DD-r2SCANH run on GaCuBe2Te4 (space group I-42m, tetragonal) finished: computed band gap = 1.59 eV
DFT (LDA) run on IrV2 (space group I4/mmm, tetragonal) finished: density of states within about 0.2 eV of the Fermi level = 1.148 states/eV per atom, mean Fermi velocity = 3.420 10⁵ m/s, shear modulus (Hill average) = 97.80 GPa, Young's modulus (Hill average) = 263.1 GPa, elastic constant C11 = 395.6 GPa, elastic constant C12 = 250.4 GPa
TM run on Ga2TiCd (space group P4/mmm, tetragonal) finished: volume = 16.4 Å³ per atom
LDA+SOC run on PbPdMgLi (space group F-43m, cubic) finished: density of states within about 0.2 eV of the Fermi level = 0.280 states/eV per atom
MS2 run on AlGaP2 (space group P3m1, trigonal) finished: volume = 20.6 Å³ per atom
hybrid DFT (HSE06) run on AlFe6Ge (space group P4/mmm, tetragonal) finished: formation energy = -0.14 eV per atom
DFT (r2SCAN) run on AlGaTl3Sb5 (space group Imm2, orthorhombic), (010) in-plane biaxial strain of +0.8% finished: lattice constant a = 4.601 Å, lattice constant b = 4.539 Å, lattice constant c = 32.79 Å, density = 6.396 g/cm³, mean distance to the nearest neighbour = 2.778 Å, shortest distance from Ga to its first shell of neighbours = 2.710 Å
WC run on BaGa2HfO6 (space group R-3) (remark: doubtful) finished: hole mass (harmonic mean over directions) = 1.794 m_e